compound & space group & functional & result & measured \\
\hline
cesium cobalt iron selenide (CsCoFeSe$_3$) & Ama2, No. 40 & r2SCAN+rVV10 & largest site-resolved magnetic moment 3.24 μB; magnetization 0.00 T; lowest energy among non-FM spin configurations, referenced to FM -301 meV per magnetic atom & - \\
orthorhombic SrCuO$_2$ & - & r2SCAN meta-GGA & largest site-resolved magnetic moment 0.50 μB; magnetization 0.00 T; lowest energy among non-FM spin configurations, referenced to FM -87 meV per magnetic atom & - \\
Mn$_2$NbN$_2$H & P6$_3$/mmc, No. 194 & DFT (PBE) & largest site-resolved magnetic moment 1.94 μB; magnetization 0.00 T; modulus of the electron spin polarization P(E$_F$) 0.0 %; lowest energy among non-FM spin configurations, referenced to FM -13 meV per magnetic atom & - \\
magnesium vanadium oxide (Mg$_3$V$_2$O$_5$) & P2, No. 3 & r2SCAN+U & largest site-resolved magnetic moment 2.19 μB; magnetization 0.00 T; lowest energy among non-FM spin configurations, referenced to FM -217 meV per magnetic atom & - \\
Cr2O3 & Pn-3m & r2SCAN+U & largest site-resolved magnetic moment 2.47 μB; magnetization 0.00 T; lowest energy among non-FM spin configurations, referenced to FM -40 meV per magnetic atom & Cr2O3 (R-3c): ordered moment = 2.8 μB (for Cr, 4.2 K) \\
sodium chromium technetium oxide (NaCrTc$_2$O$_6$) & R3, No. 146 & r2SCAN+U & largest site-resolved magnetic moment 2.36 μB; lowest energy among non-FM spin configurations, referenced to FM -139.3 meV per magnetic atom & - \\
nickel cobalt oxide (NiCo$_3$O$_4$) & Pmn2$_1$, No. 31 & r2SCAN+U & largest site-resolved magnetic moment 2.47 μB; magnetization 0.12 T; lowest energy among non-FM spin configurations, referenced to FM -40 meV per magnetic atom & - \\
aluminum vanadium oxide (AlV$_2$O$_4$) & I4$_1$md, No. 109 & r2SCAN+U & largest site-resolved magnetic moment 1.82 μB; magnetization 0.00 T; lowest energy among non-FM spin configurations, referenced to FM -193 meV per magnetic atom & - \\